Calculated properties

thortveitite-type In2Ge2O7 (C2/m), neutral O vacancy, site 2c at 0 0 0.5, O-rich by r2SCAN -> formation energy 3.1 eV
(0001) Laves phase U2Fe3Ge surface, terminated by 3 Fe, with U beneath by r2SCAN -> work function 4.3 eV
Au2InSn (Pmmn), (001) surface, ending in In over 2 Au by r2SCAN -> outer atoms move out from slab middle (In) -0.14 Å
GaAs (F-43m), interstitial Co diffusion, zinc-blende, singly positive, unpaired electrons: 2 by HSE06 (remark: The search reached its limit of time before it had tried every likely hop, so a lower path is likelier than usual) -> migration barrier (in all three dimensions) 0.60 eV
(11-1) AgAlTeSe surface (Cc), Se-terminated, with Al beneath, from the bulk band edges by HSE06 -> ionization potential 6.0 eV
monoclinic Ga2O3, S-for-O substitution by PBE0 -> transition level above valence band (+2/0) 1.94 eV
(001) Mg2Cd2TeSe3 surface (C2), terminated by a half layer of Se, with Cd beneath, from the bulk band edges by r²SCAN+rVV10 -> electron affinity 4.7 eV
(01-18) PbSnTe2 surface (R3m), Te-terminated, with Sn beneath, from the bulk band edges by HSE06 -> ionization potential 4.6 eV
(001) CsAuTe surface (Pmma), CsTe-terminated, with 2 Au beneath by r²SCAN+rVV10 -> outer atoms move out from slab middle (Te) 0.02 Å, outer atoms move out from slab middle (Cs) 0.02 Å
O3-NaRhO2, F-for-O substitution, growth conditions most conducive to defect formation by r²SCAN with HSE06 band edges -> formation energy with Fermi level in mid gap 2.13 eV
(110) Al2GeO5 surface (Cmcm), terminated by 2 O, with O beneath, from the bulk band edges by r2SCAN -> electron affinity 2.7 eV
GaxAl1−xAs (x = 0.255) (F-43m), random solid solution by HSE06 -> calculated band gap with spin-orbit coupling 1.98 eV, calculated least direct gap 2.39 eV, calculated gap bowing 0.06 eV
Ti3MoN4 (Pm-3m), (210) surface, ending in TiMoN2 over Ti2N2 and, on the other side, ending in Ti2N2 over TiMoN2 by r2SCAN -> mean surface energy 1.98 J/m², mean tensile surface stress averaged over directions 1.8 N/m
(100) ZnB2O4 surface (C2/c), B-terminated, with 2 O beneath, from the bulk band edges by HSE06 -> electron affinity 1.4 eV
Li2Ba2SbAs (P-6m2), Ba vacancy by r²SCAN+rVV10 with HSE06 band edges (remark: further charges may be stable) -> unpaired electrons (charge -1) 1, unpaired electrons (charge -2) 0.00
beta-Y(BH4)3, B vacancy by r²SCAN with HSE06 band edges -> transition level above valence band (+1/0) 4.77 eV, transition level below conduction band (+1/0) 1.12 eV, transition level above valence band (0/-1) 5.02 eV, transition level below conduction band (0/-1) 0.88 eV